With r2SCAN, we obtain for Li substituting for Ga in Y2GaSnGe (P21/m) (1 in 6) an energy of substitution of 0.8 eV. With PBEsol, we obtain for a Na_Zr center in zirconium sulfide ZrS (P4/nmm, No. 129) (site fraction 1/16) an energy of substitution of 0.6 eV. With HSE06, we obtain for a Sb_S center in zinc-blende BeS (F4̄3m, No. 216) (site fraction 1/27) (remark: doubtful: it includes the strain energy of another functional's geometry) an energy of substitution of 5.2 eV. Calculations on a Pb_Si center in vanadium manganese silicide V₃Mn₄Si (R3̄m, No. 166) (site fraction 1/4) with r2SCAN (remark: doubtful) yield an energy of substitution of 3.8 eV.